C13H10N2O4 (space group P21) by r2SCAN+rVV10 -> nearest neighbours (H–N) 1.02 Å, nearest neighbours (C–H) 1.08 Å, nearest neighbours (C–O) 1.22 Å, nearest neighbours (O–N) 1.23 Å, nearest neighbours (C–C) 1.38 Å
monoclinic BaLa(BO₃)₂ (space group C2/c, monoclinic) by DFT (r2SCAN) -> bulk modulus 74 GPa
tetragonal TiSnAs (space group P4/nmm, tetragonal) by DFT (r2SCAN) -> shear modulus 38.8 GPa, Young's modulus 96.6 GPa, Poisson ratio 0.24, density 6.38 g/cm³, hydrostatic bulk modulus 61.1 GPa, universal anisotropy index 0.61
BaPd2SbP (space group I4/mmm), 121Sb Mössbauer spectrum by DFT (r2SCAN) -> isomer shift against InSb (Sb) 0.87 mm/s, quadrupole coupling (Sb) -7.13 mm/s, field gradient Vzz (Sb) 16.3 ×10²¹ V/m², field gradient's asymmetry (Sb) 0.00